Calculated properties

At the r²SCAN level, Sc$_{4}$CoIr intermetallic (C2/c, monoclinic) shows an electronic density of states N(E$_{F}$) with SO coupling of 0.63 per eV per atom and a binding energy per atom relative to free atoms (SOC included) of 4.99 eV/atom. At the r2SCAN+rVV10 level, the vanadium tungsten selenide V$_{2}$WSe$_{6}$ (C2/m, monoclinic) shows an electronic density of states N(E$_{F}$) with SO coupling of 0.26 per eV per atom. At the r²SCAN level, Hf$_{3}$NbC$_{2}$N$_{2}$ (R$\bar{3}$m, rhombohedral) shows an electronic density of states N(E$_{F}$) with SO coupling of 0.28 per eV per atom and a binding energy per atom relative to free atoms (SOC included) of 7.56 eV/atom. At the r²SCAN level, Ca$_{2}$PdAu$_{6}$ intermetallic (P$\bar{3}$m1, trigonal) shows an electronic density of states N(E$_{F}$) with SO coupling of 0.28 per eV per atom. According to r²SCAN, NbFeCoIr intermetallic (Pmmm, orthorhombic) has an electronic density of states N(E$_{F}$) with SO coupling of 0.65 per eV per atom and a binding energy per atom relative to free atoms (SOC included) of 5.71 eV/atom. According to r²SCAN, CaPd$_{6}$Pt$_{6}$ intermetallic (Immm, orthorhombic) has an electronic density of states N(E$_{F}$) with SO coupling of 1.01 per eV per atom. At the r²SCAN level, CaIrB (Cmce) shows an electronic density of states N(E$_{F}$) with SO coupling of 0.30 per eV per atom and a binding energy per atom relative to free atoms (SOC included) of 5.51 eV/atom. According to r²SCAN, EuAu2(SO4)4 (C2/m) has an electronic density of states N(E$_{F}$) with SO coupling of 0.53 per eV per atom. At the r²SCAN level, Nb$_{12}$Rh$_{3}$Ir intermetallic (Pmmm, orthorhombic) shows an electronic density of states N(E$_{F}$) with SO coupling of 0.56 per eV per atom and a binding energy per atom relative to free atoms (SOC included) of 6.51 eV/atom. At the r²SCAN level, HoCuPb intermetallic (P6$_{3}$mc, hexagonal) shows an electronic density of states N(E$_{F}$) with SO coupling of 0.12 per eV per atom. According to r²SCAN, TaRuPt2 (P4/mmm) has an electronic density of states N(E$_{F}$) with SO coupling of 0.64 per eV per atom and a binding energy per atom relative to free atoms (SOC included) of 6.62 eV/atom. At the r2SCAN+rVV10 level, Y$_{3}$CTe$_{2}$ (Immm, orthorhombic) shows an electronic density of states N(E$_{F}$) with SO coupling of 0.36 per eV per atom.